{"compound": "Ba4SrAu2S7O", "space_group": "Cm, monoclinic", "method": "HSE06 hybrid DFT", "remark": "doubtful: it includes the strain energy of another functional's geometry", "ΔH_mix relative to Ba4SrAu2O8 (I4/mmm) and Ba4SrAu2S8 (I4/mmm) [meV atom⁻¹]": 28.47}